Crystal  Space group  Case  Theory  Remark  Result
CoFeGaRh  F-43m  (1 1 0) slab, 4.1 Å film  r2SCAN  -  density of states N(E) averaged over approximately EF ± 0.2 eV 0.626 states/eV per atom; max. atomic spin moment ms 3.274 μ_B
NbO4W  I4_1md  (1 1 0) slab, 4.9 Å film  r2SCAN+rVV10  -  density of states N(E) averaged over approximately EF ± 0.2 eV 0.140 states/eV per atom
Sc3RhAl3Sn2  -  (10-10) film, about 12 Å thick (on the ordered crystal's own axes)  HSE06  -  density of states N(E) averaged over approximately EF ± 0.2 eV 0.341 states/eV per atom
CaGaRh2Si  I4mm  (1 0 0) slab, 8.2 Å film  PBEsol  -  density of states N(E) averaged over approximately EF ± 0.2 eV 0.561 states/eV per atom
Ga3RuSr2  P6_3/mmc  (10-10) slab, 14.9 Å film  BEEF-vdW  -  density of states N(E) averaged over approximately EF ± 0.2 eV 0.624 states/eV per atom
Ag2S6TeV3  P-62m  (10-10) slab, 4.7 Å film  LDA  -  density of states N(E) averaged over approximately EF ± 0.2 eV 0.582 states/eV per atom
Au5MgSr  I-4m2  -  HSE06  -  density of states N(E) averaged over approximately EF ± 0.2 eV 0.308 states/eV per atom
Mn3TaV2  P4/mmm  -  PBEsol  -  density of states N(E) averaged over approximately EF ± 0.2 eV 0.378 states/eV per atom; isotropic shear modulus μ (Hill approximation) 115.3 GPa; Young's modulus E in the Hill approximation 301.2 GPa; elastic stiffness constant C11 501.1 GPa; elastic stiffness constant C12 124.0 GPa; elastic stiffness constant C13 143.8 GPa
Au2MoPd2  P-3m1  (10-10) slab, 9.7 Å film  BLYP  -  density of states N(E) averaged over approximately EF ± 0.2 eV 0.653 states/eV per atom
OZr3  R-3c  (10-10) slab, 6.5 Å film  optPBE-vdW  -  density of states N(E) averaged over approximately EF ± 0.2 eV 0.779 states/eV per atom
Ti3WRu2  -  (110) film, about 9 Å thick, with Pt for the outermost Ru  MS-B86bl  -  density of states N(E) averaged over approximately EF ± 0.2 eV 0.970 states/eV per atom
In6GaBi2  -  (001) film, about 8 Å thick (on the ordered crystal's own axes)  PBEsol  -  density of states N(E) averaged over approximately EF ± 0.2 eV 0.460 states/eV per atom
GaHf4Zn  P4/mcc  (1 0 1) slab, 8.1 Å film  PBEsol  -  density of states N(E) averaged over approximately EF ± 0.2 eV 1.082 states/eV per atom
Pt2RhTi3  -  thin film exposing the (110) face, about 8 Å thick ({110} on the underlying tetragonal axes), with Ni for the outermost Pt  r2SCAN  -  density of states N(E) averaged over approximately EF ± 0.2 eV 1.318 states/eV per atom
Hf4RuZn3  P4/mmm  (110) surface, 4.6 Å film  HSE06  -  density of states N(E) averaged over approximately EF ± 0.2 eV 0.833 states/eV per atom
CaPtZn3  Cmcm  (1 1 0) slab, 5.1 Å film  SOGGA  doubtful  density of states N(E) averaged over approximately EF ± 0.2 eV 0.442 states/eV per atom
Co3Mo2Si4  Imm2  (1 0 0) slab, 7.7 Å film  optPBE-vdW  -  density of states N(E) averaged over approximately EF ± 0.2 eV 0.428 states/eV per atom
AuCuHfIn  -  thin film exposing the (110) face, about 9 Å thick, with Ni for the outermost Cu  vdW-DF3-opt1  -  density of states N(E) averaged over approximately EF ± 0.2 eV 0.631 states/eV per atom
AlGe2V8  C2/m  (1 1 0) slab, 7.9 Å film  WC  -  density of states N(E) averaged over approximately EF ± 0.2 eV 1.122 states/eV per atom
GeNi3  -  thin film exposing the (100) face, about 9 Å thick, with Cu for the outermost Ni  HSE06  doubtful  density of states N(E) averaged over approximately EF ± 0.2 eV 0.399 states/eV per atom
NbNi3  R-3m  (0001) slab, 12.8 Å film  HSE12  -  density of states N(E) averaged over approximately EF ± 0.2 eV 0.272 states/eV per atom
InRu4Sc5  P4/mmm  (1 0 1) slab, 12.6 Å film  HISS  -  density of states N(E) averaged over approximately EF ± 0.2 eV 0.456 states/eV per atom
La3GaO  C2/m  (010) surface, 8.7 Å film  r2SCAN+D3(BJ)-ATM  -  density of states N(E) averaged over approximately EF ± 0.2 eV 0.874 states/eV per atom
AlCoIr2  P3m1  (11-20) slab, 6.8 Å film  HSE06  -  density of states N(E) averaged over approximately EF ± 0.2 eV 0.365 states/eV per atom; spin polarization ratio near the Fermi energy 30.98 %; max. atomic spin moment ms 2.164 μ_B